| crystal | system | functional | remark | result |
|---|---|---|---|---|
| amorphous Hf2Si2O5N2 | reaction Si-N + HBr → Si-Br + H-N of one molecule with one Si-N bond, at one 1.78 Å bond picked for a low product and as typical, with the attacked Si bonded to 3 O and 1 N, and the leaving N to 3 Si at angles of 116° and 120° to the bond, in the product | r2SCAN+rVV10 | a learned potential made the glass; the molecule falls apart with next to no barrier | Si(attacked)–N(leaving) distance 3.58 angstrom; distance from the molecule-derived Br to the attacked Si site 2.15 angstrom; Br–H distance (Br from the molecule, H the transferred atom) 2.51 angstrom; distance between the leaving-group nitrogen and the transferring hydrogen 1.02 angstrom |
| amorphous SiOCN with 11 at.% H (Si40O40N18C10H14 model) | reaction Si-N + H2S → Si-SH + H-N of one molecule with one Si-N bond, at one 1.74 Å bond picked for a low transition state, with the attacked Si bonded to 1 O, 1 N and 2 C, and the leaving N to 1 H and 2 Si at angles of 113° and 121° to the bond, with the molecule beside it, before it reacts | r2SCAN+rVV10 | the glass is a bond-switching model | Si(attacked)–N(leaving) distance 1.73 angstrom; distance from the molecule-derived S to the attacked Si site 3.45 angstrom; S–H distance (S from the molecule, H the transferred atom) 1.34 angstrom; distance between the leaving-group nitrogen and the transferring hydrogen 4.75 angstrom |